formula; symmetry; functional; cell volume per atom [Å³ per atom]
SrMgZn2HF7; Amm2, #38; r2SCAN; 12.8